First-principles data

## bare Cu(100) substrate, ordered monolayer of the amine C4H11N (R-NH2 → RNH2*, R = butyl), 4.51 molecules per nm², 2 per cell
rev-vdW-DF2 results
remark: this kind of calculation missed its lab check; such changes were mostly too negative; not every molecule is bonded to the surface
change in work function on coating: -1.80 eV